{"compound": "Ru", "space_group": "P63/mmc", "system": "randomly placed Mn atoms on Ru sites, 12.0 per 100 lattice sites, begun with parallel moments", "method": "PBEsol", "approximate percentage of the projected density of states at E_F on Ru atoms [%]": 81, "approximate percentage of the projected density of states at E_F on Mn atoms [%]": 19}
{"compound": "cubic Pb (metallic lead)", "space_group": "#225", "system": "mode I cleavage on (110), cut across the 1.77 Å interlayer gap", "method": "r2SCAN", "dangling-bond density of the as-cut surface [per nm²]": 34.0, "longitudinal modulus along the plane normal [GPa]": 63}